At the r2SCAN level, CuInO2 (space group P3m1, trigonal) (under 4 GPa pressure) shows a computed band gap E_g of 0.00 eV. At the PBE level, RuPdGe2 (space group P21, monoclinic) (-2.4% isotropic strain within the (001) plane) (remark: doubtful) shows a density of states within about 0.2 eV of the Fermi energy of 0.182 states/eV per atom. At the PET-OMat-S (machine-learned potential) level, Li7Mn4CoO12 (space group C2) (+1% biaxial strain in the (001) plane) (remark: not the ground state) shows a volume per atom of 9.0 Å^3/atom. At the PW91 level, Sr2HfZrO6 (space group P4/mmm, tetragonal) shows a computed lowest direct band-gap energy E_dir of 3.779 eV. At the PBEsol level, Ga4P3As (space group Cm, monoclinic) shows a computed band gap E_g of 1.32 eV. As measured, GaP0.75As0.25 (alloy, F-43m) has a band gap of 2.12 eV (300 K, indirect, single-crystal epitaxial film, optical measurement). At the PET-OMat-S (machine-learned potential) level, BaMnSn2 (space group I4/mmm, tetragonal) shows a Hill-averaged shear modulus G_H of 14.19 GPa, an E_VRH of 36.99 GPa, a Poisson's ratio from the Hill-averaged bulk and shear moduli of 0.303, a speed of sound (longitudinal, polycrystalline) of 2.990 km/s, a transverse sound velocity v_t of the polycrystalline aggregate of 1.589 km/s and a θ_D from elastic constants of 167.0 K. According to MACE-MPA-0 (machine-learned potential), In4AlP4As (space group Imm2, orthorhombic) has a bulk modulus of 70 GPa. According to LDA, AuZnGaAs2 (space group P2/m, monoclinic) (in the unit cell of AgZnGaAs2) has a density of states within about 0.2 eV of the Fermi energy of 0.304 states/eV per atom. According to PBE, MgDy2Ni2 (space group P4/mbm) has an a-axis lattice constant of 7.313 Å and a c-axis lattice parameter of 3.742 Å. According to PBEsol, ScY2Al2N5 (space group R3m, rhombohedral) (in the unit cell of ScIn2Al2N5) (remark: doubtful) has an electron effective mass m* of 0.34 m_e. At the PET-OMat-S (machine-learned potential) level, Th2Cu (space group I4/mcm, tetragonal) shows a stiffness matrix element C44 of 24.76 GPa, a Poisson's ratio from the Hill-averaged bulk and shear moduli of 0.376, a speed of sound (longitudinal, polycrystalline) of 2.796 km/s, a transverse sound velocity v_t of the polycrystalline aggregate of 1.246 km/s and a θ_D from elastic constants of 141.9 K. At the PBE level, ST12 Ge ([110] axis strained uniaxially by -0.75%) shows a mean strain normal to the load axis of 0.206 %.